DFT results

Compound	Space group	Theory	Remark	ω_max(Γ) [1/cm]
trigonal VTiZrN3	P3m1	DFT-PBEsol	without LO-TO splitting	602
monoclinic AlGaLi2O4	C2/m	SevenNet-0 (machine-learned potential)	without LO-TO splitting	590